DFT results

| Crystal | Space group | Method | Electronic DOS in a window of about ±0.4 eV centered on the Fermi energy [states/eV per atom] |
|---|---|---|---|
| HfZrWN<sub>3</sub> | C2 | vdW-DF-cx | 0.305 |